Calculated properties

| formula | symmetry | system | functional | result |
|---|---|---|---|---|
| Cu2CdZnO4 | P4/mmm | - | r²SCAN | bulk modulus 178 GPa |
| MoTaC2 | R-3m, #166 | +2.4% equibiaxial strain in (10-10) | PET-OMat-S (machine-learned potential) | energy relative to the unstrained cell 20.69 meV/atom; mean in-plane stress, positive in tension 12.47 GPa |
| FeMnLi2O4 | I-4m2, #119 | - | GGA-PBE | net moment 1.00 μB per atom |
| AlCoAu2 | P3m1, #156 | 2.5 GPa | LDA | net moment 0.21 μB per atom |